Calculated properties

We ran HSE06 on Na3FeSiCO7 (space group P2_1/m, #11) (remark: not the ground state) and found that its net magnetic moment μ is 0.4 μB/atom.
When a 2D slab of chromium thiochloride (space group Pmmn, #59) (2 layers) is calculated with r²SCAN+rVV10, the net magnetic moment μ is 1.0 μB/atom.
We ran RS-DDH on LaCrCl3F3 (space group Fmm2) and found that its net magnetic moment μ is 0.4 μB/atom.
We ran HISS on the (10-10) facet of Fe5Sn (space group P-3m1, #164) (14.2 Å film) and found that its net magnetic moment μ is 2.4 μB/atom.
When the (110) facet of Co2Pd2Ni (space group I4mm, #107) (3.7 Å film) is calculated with r2SCAN, the net magnetic moment μ is 1.1 μB/atom.
When a slab cut parallel to the (010) plane of ReFeP (about 8 Å thick, with Cr for the outermost Fe) is calculated with PBEsol, the net magnetic moment μ is 0.5 μB/atom.
When the (110) surface of Fe4ZnGa (space group C2/m) (14.0 Å film) is calculated with PBEsol, the net magnetic moment μ is 1.5 μB/atom.
We ran PBEsol on CoNi2Cu2 (space group I4mm) and found that its net magnetic moment μ is 0.5 μB/atom.
We ran r2SCAN on the (10-11) facet of Co2Ag (space group P-3m1, #164) (4.5 Å film) and found that its net magnetic moment μ is 1.3 μB/atom.
When GdCuGe (space group P63/mmc) is calculated with HSE06, the net magnetic moment μ is 2.4 μB/atom.
We ran r2SCAN on TiIr2RhAl4 (space group R-3m, #166) (remark: not the ground state) and found that its net magnetic moment μ is 0.2 μB/atom.
We ran TASK on iron(III) arsenate (space group Pmn2_1, #31) (remark: not the ground state) and found that its net magnetic moment μ is 0.8 μB/atom.